Calculated properties

The removal of one surface atom as GeF(g) on Ge(100)-(2×1), with one OH and one H on each dimer, and every OH on the same side of the row, after replacing 0.8 OH per nm² by F (1.28 nm² cell) was studied in r²SCAN+rVV10 (remark: not checked against measurements; an upper bound), where its minimum removal energy over the sites sampled, any ligands coming from the surface equals 4.95 eV.

The removal of one surface atom as SiI4(g) on initially bare Si(100), with buckled dimers (p(2×2)), after adsorbing 13.5 I per nm² (1.18 nm² cell) was studied in HSE06//r²SCAN+rVV10 (remark: not checked against measurements; a rebuilt layer, which a real surface needn't reach; an upper bound), where its minimum removal energy over the sites sampled, any ligands coming from the surface equals -1.22 eV.

Within RPBE//r²SCAN+rVV10, the removal of one surface atom as SiF4(g) on 4H-SiC(000-1) surface with every top C atom bearing one H, once 6.1 HF/nm² have been adsorbed (in-plane supercell area: 0.98 nm2) (remark: not checked against measurements; a rebuilt layer, which a real surface needn't reach; an upper bound; on the hexagonally stacked one of this polytype's two terraces) is found to have a minimum removal energy over the sites sampled, any ligands coming from the surface of 2.00 eV.

The removal of one surface atom as AuCl3(g) on gold (111) surface, bare before adsorption, with 4.6 × 10¹⁴ Cl atoms/cm² adsorbed (in-plane supercell area: 0.87 nm2) was studied in rev-vdW-DF2//r²SCAN+rVV10 (remark: not checked against measurements; an upper bound), where its minimum removal energy over the sites sampled, any ligands coming from the surface equals 3.93 eV.

The removal of one surface atom as Ag(g) on silver (111) surface, bare before adsorption, with 3.5 × 10¹⁴ O atoms/cm² adsorbed (in-plane supercell area: 0.86 nm2) was studied in r²SCAN+rVV10 (remark: not checked against measurements; an upper bound), where its minimum removal energy over the sites sampled, any ligands coming from the surface equals 3.70 eV.

Within rev-vdW-DF2//r²SCAN+rVV10, the removal of one surface atom as MgF2(g) on MgO(111) fluorinated to 13.1 bridging F per nm², then loaded with 4.4 adsorbed HF per nm² (in-plane supercell area: 0.92 nm2) (remark: not checked against measurements; a rebuilt layer, which a real surface needn't reach; an upper bound) is found to have a minimum removal energy over the sites sampled, any ligands coming from the surface of 4.61 eV.

Within RPBE//r²SCAN+rVV10, the removal of one surface atom as H2O(g) on HF-exposed α-quartz SiO2(0001), 9.7 F nm⁻², with 5.6 HF nm⁻² adsorbed (in-plane supercell area: 1.44 nm2) (remark: not checked against measurements; a rebuilt layer, which a real surface needn't reach; an upper bound) is found to have a minimum removal energy over the sites sampled, any ligands coming from the surface of 0.51 eV.

Within r²SCAN+rVV10, the removal of one surface atom as Mo(g) on molybdenum (100) surface, bare before adsorption, with 1.3 × 10¹⁴ Br atoms/cm² adsorbed (in-plane supercell area: 0.79 nm2) (remark: not checked against measurements; a rebuilt layer, which a real surface needn't reach; an upper bound; r2SCAN+rVV10's magnetism here may be an artefact) is found to have a minimum removal energy over the sites sampled, any ligands coming from the surface of 6.43 eV.

The removal of one surface atom as H2O(g) on initially bare bixbyite Y2O3(111), after adsorbing 9.3 HBr per nm² (1.94 nm² cell) was studied in HSE06//r²SCAN+rVV10 (remark: not checked against measurements; a rebuilt layer, which a real surface needn't reach; an upper bound), where its minimum removal energy over the sites sampled, any ligands coming from the surface equals 0.54 eV.

Within HSE06//r²SCAN+rVV10, the removal of one surface atom as H2O(g) on hydroxylated α-Al2O3(1-102), with 4.1 terminal OH and 4.1 bridging OH per nm², after adsorbing 0.8 HCl per nm² (in-plane supercell area: 1.22 nm2) (remark: not checked against measurements; an upper bound; the starting surface has a lower form) is found to have a minimum removal energy over the sites sampled, any ligands coming from the surface of 1.52 eV.

Within RPBE//r²SCAN+rVV10, the removal of one surface atom as Ir(g) on iridium (100) surface, bare before adsorption, with 6.8 × 10¹⁴ N atoms/cm² adsorbed (in-plane supercell area: 1.18 nm2) (remark: not checked against measurements; an upper bound) is found to have a minimum removal energy over the sites sampled, any ligands coming from the surface of 7.04 eV.

Within RPBE//r²SCAN+rVV10, the removal of one surface atom as H2O(g) on initially bare monoclinic WO3(001), after adsorbing 3.7 HF per nm² (1.08 nm² cell) (remark: not checked against measurements; an upper bound) is found to have a minimum removal energy over the sites sampled, any ligands coming from the surface of 0.50 eV.

The removal of one surface atom as Ni(g) on initially bare NiSi(010) surface (Pnma, shortest axis b) at an adsorbed S coverage of 7.1 nm⁻² (in-plane supercell area: 1.13 nm2) was studied in RPBE//r²SCAN+rVV10 (remark: not checked against measurements; a rebuilt layer, which a real surface needn't reach; an upper bound; the starting surface has a lower form), where its minimum removal energy over the sites sampled, any ligands coming from the surface equals 5.26 eV.

Within RPBE//r²SCAN+rVV10, the removal of one surface atom as LaCl3(g) on clean hexagonal La2O3(0001) surface after substitution of 5.8 O nm⁻² by 2 Cl each (in-plane supercell area: 1.20 nm2) (remark: not checked against measurements; a rebuilt layer, which a real surface needn't reach; an upper bound) is found to have a minimum removal energy over the sites sampled, any ligands coming from the surface of 3.75 eV.

The removal of one surface atom as NH3(g) on GaN(10-10) whose top Ga and N atoms carry one NH2 and one H respectively, after adsorbing 1.0 HCl per nm² (in-plane supercell area: 0.99 nm2) was studied in rev-vdW-DF2//r²SCAN+rVV10 (remark: not checked against measurements; an upper bound), where its minimum removal energy over the sites sampled, any ligands coming from the surface equals 0.43 eV.

The removal of one surface atom as H2O(g) on bare SrO-terminated tetragonal SrTiO3(001) after adsorption of 5.0 HCl per nm² (in-plane supercell area: 1.21 nm2) was studied in r²SCAN+rVV10 (remark: not checked against measurements; a rebuilt layer, which a real surface needn't reach; an upper bound), where its minimum removal energy over the sites sampled, any ligands coming from the surface equals 1.90 eV.